First-principles data

compound	space group	method	result
IrRuNa2O6	R3	r2SCAN+rVV10	theoretical density 5.93 g/cm³; signed distance to the hull of all other phases (positive above) 31 meV atom⁻¹; cohesive energy 4.67 eV per atom
RhNaGeO4	P-6	r2SCANh	enthalpy of formation -1.6 eV per atom